DFT results

r²SCAN+rVV10 gives P2Se6Te (R3) a shear modulus of 11.7 GPa, an elastic modulus (E) of 29.5 GPa, a Poisson's ratio of 0.26, a volumetric mass density of 4.56 g cm⁻³, an inverse volume compressibility of 18.1 GPa and a universal elastic anisotropy (AU) of 2.3.
r²SCAN+U gives BaC2FeO6 (P-1) a shear modulus of 24.6 GPa, an elastic modulus (E) of 66.4 GPa, a Poisson's ratio of 0.35, a volumetric mass density of 4.12 g cm⁻³, an inverse volume compressibility of 63.7 GPa and a universal elastic anisotropy (AU) of 3.6.
DFT (r2SCAN) predicts that Ba6Sr (R-3m) has a shear modulus of 6.5 GPa, an elastic modulus (E) of 15.7 GPa, a Poisson's ratio of 0.21, a volumetric mass density of 3.35 g cm⁻³, an inverse volume compressibility of 8.9 GPa and a universal elastic anisotropy (AU) of 1.6.
DFT (r2SCAN) gives yttrium heptatantalate (P-6c2) a shear modulus of 56.7 GPa, an elastic modulus (E) of 156 GPa, a Poisson's ratio of 0.37, a volumetric mass density of 8.29 g cm⁻³, an inverse volume compressibility of 201 GPa and a universal elastic anisotropy (AU) of 3.2.
DFT (r2SCAN) predicts that NbPd4Au (C2/m) has a shear modulus of 58.3 GPa, an elastic modulus (E) of 159 GPa, a Poisson's ratio of 0.37, a volumetric mass density of 12.7 g cm⁻³, an inverse volume compressibility of 198 GPa and a universal elastic anisotropy (AU) of 1.6.
r²SCAN+rVV10 gives Ag3S2Se2Ta (Cmm2) a shear modulus of 10.2 GPa, an elastic modulus (E) of 26.9 GPa, a Poisson's ratio of 0.32, a volumetric mass density of 5.38 g cm⁻³, an inverse volume compressibility of 24.9 GPa and a universal elastic anisotropy (AU) of 2.2.
DFT (r2SCAN) gives BSc2SnZr (P4/mmm) a shear modulus of 79.9 GPa, an elastic modulus (E) of 189 GPa, a Poisson's ratio of 0.18, a volumetric mass density of 5.18 g cm⁻³, an inverse volume compressibility of 99.9 GPa and a universal elastic anisotropy (AU) of 0.17.
DFT (r2SCAN) gives La3P5Ti (P63/mcm) a shear modulus of 45.1 GPa, an elastic modulus (E) of 114 GPa, a Poisson's ratio of 0.26, a volumetric mass density of 5.31 g cm⁻³, an inverse volume compressibility of 79.2 GPa and a universal elastic anisotropy (AU) of 0.09.